Ta4CN3 (space group Pm-3m), (310) surface by r2SCAN (remark: perhaps lowered by a distortion) => surface energy 1.65 J/m2
tetragonal Nb5Ge3, (102) slab by r2SCAN => surface energy 2.26 J/m2